{"compound": "NO-covered Ir(100)", "system": "lateral cell area: 1.19 nm²", "method": "optB88-vdW//rev-vdW-DF2", "remark": "a forced packing, past saturation", "mean adsorption energy per adsorbate (negative if bound) (14.3 per nm²) [eV]": -1.93, "mean adsorption energy per adsorbate (negative if bound) (15.1 per nm²) [eV]": -1.69}
{"compound": "AlCl(ads) on RuAl(110), mixed Al–Ru termination", "system": "lateral cell area: 1.01 nm²", "method": "optB88-vdW//rev-vdW-DF2", "remark": "not checked against measurements; at best metastable in rev-vdW-DF2; a forced packing, past saturation", "mean adsorption energy per adsorbate (negative if bound) (12.8 per nm²) [eV]": -2.12}